Computed values

According to vdW-DF-cx, GaBNAs (P-6m2) has an average volume per atom of 16.5 Å^3/atom. At the PBEsol level, CdZnTe2 (P-4m2) shows a theoretical Eg^dir of 0.829 eV. At the PBE level, GaPtMn (P6₃/mmc) shows an electronic DOS in a window of about ±0.2 eV centered on the Fermi energy of 0.522 states/eV per atom, a spin polarization near EF of -29.98 % and a largest on-site spin moment of 3.216 μB. At the PET-MAD-S 1.6 (machine-learned potential) level, ReMoO6 (Cmmm) (+0.75% biaxial strain in the (100) plane) shows a strain energy per atom of 2.218 meV per atom and a mean in-plane normal stress in the tension-positive convention of 3.205 GPa. According to PBEsol, SnRbF₃ (Pm-3m) has a refractive index difference ne − no of 0.000. At the PBE level, GaAuScHf (F-43m) shows an average volume per atom of 19.4 Å^3/atom. At the PET-OMat-S (machine-learned potential) level, PtIrSi2 (Pm) shows a formation enthalpy of -0.72 eV/atom. At the PBEsol level, MnNbB₄ (Pmmm) (uniaxial strain ε = -3% along [010]) shows a unit-cell edge length a of 3.064 angstrom, a unit cell dimension b of 3.070 angstrom, a lattice parameter c of 5.243 angstrom, a ρ of 6.434 g cm⁻³, a mean nearest-neighbour distance of 1.917 angstrom and a smallest first-neighbour distance of manganese of 2.288 angstrom.